formula & space group & case & theory & result \\
\hline
SnSi$_{2}$ & Imma & (001) in-plane biaxial strain of -2.25% & GFN1-xTB (tight binding) & E$_{strained}$ − E$_{unstrained}$ 7.062 meV per atom; average in-plane stress (tensile positive) -1.958 GPa \\
GaCu$_{3}$Ti$_{2}$ & R$\bar{3}$m & - & r2SCAN+D3(BJ)-ATM & volume per atom 13.7 Å³ per atom \\